r2SCAN+rVV10 predicts that adsorption structure of HCOOH on bare, non-hydroxylated β-Ga2O3(010) (intact molecule, surface coverage 0.73 nm^-2) (remark: the surface is metastable, as it has a lower form; at best metastable, as a reacted form is lower in r2SCAN+rVV10; a bond of the surface opens) has a shortest bond from adsorbate O to surface Ga of 1.86 Å, a shortest bond from adsorbate C to surface O of 1.46 Å, a shortest O-H···O hydrogen bond length, from the adsorbate's H to the acceptor of 1.55 Å, a largest Δd(C-O) on adsorption of 0.213 Å, a largest Δd(O-H) on adsorption of 0.036 Å and a largest Δd(C-H) on adsorption of -0.002 Å.